We ran r2SCAN+rVV10 on the (0001) surface of GdIn13Se21 (space group P3) and found that its specific surface energy is 0.13 J/m2.
When InAlO3(10-10) (space group P63mc, #186) is calculated with r²SCAN, the ionization energy is 4.79 eV.
We ran r2SCAN+rVV10 on the (01-15) surface of Sm2Mg2NiCuBi4 (space group R3m) (no spin) and found that its specific surface energy is 0.90 J/m2.
We ran r²SCAN on Pd7GaAs2(101) (space group I4/mmm, #139) and found that its specific surface energy is 1.13 J/m2.
We ran r2SCAN+rVV10 on RbBa3Hf3O8F3 (space group P4/nmm, #129) and found that its smallest separation ΔE_min to the next band for near-edge hole states is 0.00 eV, its smallest principal effective mass of holes is 1.20 m_e, its energy separation between the VBM and the opposite-spin valence band edge is 0.00 eV and its energy separation to the next band at the valence band maximum is 0.00 eV.
When BAsO3 (space group P-3, #147) is calculated with r2SCAN+rVV10, the average volume per atom is 13.9 Å³ per atom.
We ran r²SCAN on the (010) surface of VW (space group Imma) and found that its work function is 4.84 eV.
When Ce8Pt2ZrO20 (space group Cmmm, #65) is calculated with r²SCAN, the magnetization M is 0.02 Bohr magnetons per atom.
When NbSCl (space group Pnnm) is calculated with HSE06+D3, the calculated bandgap energy is 1.17 eV.
When Na2Si3O7 (space group P-421m) is calculated with HSE06, the calculated bandgap energy is 6.43 eV.
We ran r2SCAN+rVV10 on Ba3Zr2S7 (space group Cmcm) and found that its mean surface energy of the equilibrium morphology is 0.64 J/m2, its Wulff shape flatness is 1.05, its crystal elongation from the Wulff construction is 1.1, its Wadell sphericity of the Wulff polyhedron is 0.89 and its ΔE_f (5 nm particle) is -2.023 eV atom⁻¹.
We ran r²SCAN on PdTiCl6 (space group C2) and found that its magnetization M is 0.00 Bohr magnetons per atom.
We ran r²SCAN on Fe10Al6B (space group P-31m) and found that its heat of formation is -0.12 eV atom⁻¹.
When orthorhombic perovskite GdGaO3(010) (against: GaN) is calculated with r²SCAN (remark: about 0.7 eV less on a face of like energy), the ionisation energy I at the semilocal level is 6.94 eV and the semilocal electron affinity χ = E_vac − E_C is 2.30 eV.
We ran r²SCAN on Sm2ScSi2 (space group P4/mbm, #127) and found that its shear modulus G is 61 GPa and its elastic modulus (E) is 146 GPa.
We ran r2SCANh on W8Sb16O47S (space group P1, #1) and found that its bandgap calculated with spin–orbit coupling (SOC) is 2.16 eV and its energy above the convex hull of competing phases is 14 meV/atom.